## BaTi2O5 (C2/m), pressure: 8 GPa
DFT-PBEsol results
effective mass of electrons: 0.81 m₀

## K3GaP2 (C2/c)
DFT (r2SCAN) results
effective mass of electrons: 0.35 m₀